Simulation summary

With PET-OMat-S (machine-learned potential), we obtain for cubic Ni₃Ru [Pm3̄m] a longitudinal sound velocity vl (polycrystalline) of 5.705 km/s, a transverse wave speed cT in a polycrystalline solid of 2.956 km/s and a θD^el of 434.5 K.
Measurements on SnPtU (F-43m) find a Debye temperature of 185 K (MgAgAs type). Calculations on cubic SnPtU [F4̄3m] with r2SCAN (remark: doubtful) yield a longitudinal sound velocity vl (polycrystalline) of 3.727 km/s, a transverse wave speed cT in a polycrystalline solid of 1.791 km/s and a θD^el of 205.9 K.
With PBEsol, we obtain for tetragonal CoRh₂Ge [I4/mmm] a longitudinal sound velocity vl (polycrystalline) of 5.678 km/s, a transverse wave speed cT in a polycrystalline solid of 2.823 km/s and a θD^el of 402.9 K.
Calculations on Co4P6N12S [I-43m] with PET-OMat-S (machine-learned potential) (remark: not the ground state) yield a longitudinal sound velocity vl (polycrystalline) of 7.746 km/s, a transverse wave speed cT in a polycrystalline solid of 4.324 km/s and a θD^el of 625.4 K.
With PET-OMat-S (machine-learned potential), we obtain for cubic LiNiAs [F4̄3m] a longitudinal sound velocity vl (polycrystalline) of 4.768 km/s, a transverse wave speed cT in a polycrystalline solid of 2.389 km/s and a θD^el of 328.8 K.
With SevenNet-0 (machine-learned potential), we obtain for B2 plutonium monosulfide a longitudinal sound velocity vl (polycrystalline) of 3.451 km/s, a transverse wave speed cT in a polycrystalline solid of 1.553 km/s and a θD^el of 188.2 K.
With PBEsol, we obtain for orthorhombic AgEu [Pnma] a longitudinal sound velocity vl (polycrystalline) of 2.831 km/s, a transverse wave speed cT in a polycrystalline solid of 1.476 km/s and a θD^el of 163.8 K.
With PBEsol, we obtain for monoclinic Co₃Ru₇Mo₂ [Pm] a longitudinal sound velocity vl (polycrystalline) of 6.838 km/s, a transverse wave speed cT in a polycrystalline solid of 3.850 km/s and a θD^el of 544.4 K.